Calculated properties

SiI2* ⟶ SiI* + I* at the Si-terminated (011) facet of IrSi (lattice constants b < a < c) by rev-vdW-DF2 (remark: not checked against measurements; an adsorbate has partly split) -> reaction energy with each species adsorbed separately 0.01 eV
gaseous HfCp2(OH)⁺, singlet, cation of: bis(cyclopentadienyl)(hydroxo)hafnium by ωB97X-D3(BJ) -> zero-point energy EZP 4.993 eV
amorphous In-Ga-Zn oxide (In:Ga:Zn = 1:1:4), O atom (bonded to 1 Ga and 3 Zn; 2.70 Å from the defect) at an O vacancy (charge 0; the missing O was bonded to 1 In, 1 Ga and 2 Zn; nearest metals Ga at 1.6 Å, Zn at 1.7 Å, In at 2.4 Å, Zn at 2.6 Å and Zn at 3.3 Å) by LAK on r2SCAN geometries (remark: such values missed their lab check; a learned potential made the glass) -> ¹⁷O quadrupolar coupling constant C_Q -1.81 MHz
bare Ru(0001), TiCl4 adsorbed on a full inhibitor layer of (dimethylamino)trimethylsilane (bound by SiMe3(NMe2) → SiC5H14N* + ½ H2; 1.9 per nm²), less one molecule per cell,, 1.57 nm² cell, gas at 10 Pa by transition-state theory on optB88-vdW//r2SCAN+rVV10 (remark: not checked against measurements; with estimated vibrations) -> log10 of the equilibrium site occupancy (fraction of sites) by the intact molecule at 250 °C, neglecting reactions 0.0
amorphous InGaZnO4, O atom (of a hydroxyl; neighbours In at 2.19 Å (which has 6 O), In at 2.21 Å (5 O), In at 2.30 Å (5 O); H at 0.971 Å; 0.97 Å from the defect) at an O vacancy holding two H (charge +2; as one H on metal and a hydroxyl; the missing O was bonded to 2 Ga and 1 Zn; nearest metals Ga at 2.0 Å, Zn at 2.1 Å, Ga at 2.5 Å, Ga at 3.1 Å and In at 3.4 Å) by HSE06 on r2SCAN geometries (remark: such values missed their lab check; a learned potential made the glass) -> ¹⁷O quadrupolar coupling constant C_Q -5.57 MHz, electric-field-gradient (EFG) asymmetry η 0.40
Al3Sc (Pm-3m), bound N–vacancy pair, with the vacancy on the Sc site,, N with 4 Al and 1 Sc neighbors by r2SCAN meta-GGA -> Bader charge on N -2.62 e, nitrogen atomic volume V from Bader partitioning 17.4 Å^3
Nd in place of Hf at the 180° domain wall on (010) in polar orthorhombic (Pca21) Hf0.5Zr0.5O2, with the tetragonal pattern reversed and the polar layers in register, which is locally Pbca, cations ordered in planes that alternate along c, charge -1, defect at (0, 0, 0) of the non-polar parent's cell, one defect per 53 Å² of wall, wall moving with oxygen crossing the cation plane by HSE06 on r2SCAN+rVV10 geometries (remark: not checked against measurements) -> domain-wall propagation barrier in the absence of the defect, at equal wall area 0.849 eV
a-InGaZnO (In:Ga:Zn = 5:1:6) with one O atom replaced by N, O site initially coordinated by four In (1.99, 2.19, 2.20, 2.24 Å), Fermi level at the CBM, chemical potentials from ½N2 and ½O2 by HISS (remark: a learned potential made the glass; not checked against measurements, and a related check on crystals missed; one site in one model) -> E^f (q = +1) 6.05 eV, E^f (q = -1) 3.21 eV
β-Si3N4(0001) with 6.0 NH2 and 6.0 NH per nm², reaction N-Ti(NMe2)3* + NH3 → N-Ti(NH2)(NMe2)2* + HNMe2 (co-reactant's ligand exchange; following N-H* + Ti(NMe2)4 → N-Ti(NMe2)3* + HNMe2; the grafted Ti is bonded to one NH of the surface), 1.50 nm² cell by r2SCAN+rVV10 -> d(H–N) at the TS (bond formed) 1.28 Å, d(Ti–N) at the TS (bond formed) 2.19 Å, R(N-H) in the transition-state geometry, bond broken 1.29 Å, R(Ti-N) in the transition-state geometry, bond broken 2.22 Å, minimum possible magnitude of the imaginary frequency at the saddle point 1097 cm^-1
free-standing Hf0.5Zr0.5O2 slab (parent phase: tetragonal P42/nmc, orientation: (112), cation layers: 8), indices based on a 3.6 × 3.6 × 5.2 Å unit cell, alternating Hf/Zr layers, 1 NH substituted for O per 37 Å² on each side by r2SCAN+rVV10 (remark: not checked against measurements) -> bulk energy difference ΔE, parent phase minus monoclinic (P21/c) phase 94.9 meV per cation
In-Ga-Zn oxide (amorphous, 3:1:2 metal atomic ratio), O atom (neighbours Ga at 1.90 Å (which has 4 O), Zn at 2.04 Å (3 O), In at 2.17 Å (6 O), In at 2.49 Å (6 O); 3.14 Å from the defect) at an O vacancy (charge +1; the missing O was bonded to 1 In, 1 Ga and 2 Zn; nearest metals Zn at 2.1 Å, Zn at 2.1 Å, In at 2.5 Å, Ga at 2.9 Å and Ga at 3.2 Å) by HSE06 on r2SCAN geometries (remark: a learned potential made the glass; it may ionize in a larger cell; this form is never the stable one in HSE06) -> atomic s spin population ρs in the PAW sphere 0.007 electrons, p-electron spin moment of the atom within its PAW sphere 0.027 electrons
amorphous SiO2 slab terminated with OH at an areal density of 4.1 nm⁻², etch step (*O)2Si(OH)2 + H2O(g) → (*O)Si(OH)3 + *OH (H2O breaking the Si-O back bond, with a neighbouring group of the surface as the proton's relay; once the site has reacted with 1 H2O), Si center with Si-O distances of 1.62, 1.63, 1.63 and 1.64 Å before reaction, 1.64 Å bond cleaved, 1.45 nm² simulation cell by HSE06-D3(BJ)//r2SCAN+rVV10 (remark: r2SCAN+rVV10 missed its lab check on barriers; one patch of a glass that a learned potential made; one site of one small amorphous model; the surface is metastable, as it has a lower form) -> ΔE‡ relative to the adsorbed reactants 2.36 eV, transition state energy ETS referenced to the free reactants 1.63 eV, Ea (reverse) 1.85 eV